DFT results

## YNbN2 (P63/mmc)
HISS results
computed bandgap: 0.5 eV

## TiCo3Ga4 (P4/mmm)
hybrid DFT (HSE06) results
computed bandgap: 0.0 eV

## Ag3SbSe3 (R3c, #161)
GW (G0W0 from r2SCAN) results
computed bandgap: 1.5 eV

## ordered Hf1.5Zr0.5MoN3 (P-6m2, #187)
hybrid DFT (HSE06) results
computed bandgap: 0.0 eV

## CaAl2P2 (R-3m)
DFT-PBEsol results
remark: doubtful: the gap is so narrow that the bands may be crossed or inverted
computed bandgap: 0.1 eV

## CsNaMoCl6 (P312, #149), (0001) plane strained biaxially by -2.4%
PBEsol+DMFT results
computed bandgap: 0.0 eV

## KNaO (P4/nmm, #129)
GW (G0W0 from HSE06) results
computed bandgap: 4.8 eV

## SnGeSi4 (I-4m2, #119)
hybrid DFT (HSE06) results
computed bandgap: 0.9 eV

## ordered LaOBr0.5I0.5 (P4mm, #99)
HSE06+D3(BJ) results
computed bandgap: 4.6 eV

## LiLa2CuO2Se2 (P-4m2, #115), constrained to the LiLa2CuO2S2 lattice
hybrid DFT (HSE06) results
computed bandgap: 3.1 eV

## CuHg2ScTe4 (Cm)
HISS results
computed bandgap: 1.4 eV

## ZrNbTa2Ge2 (P4mm, #99)
DFT (r2SCAN) results
computed bandgap: 0.0 eV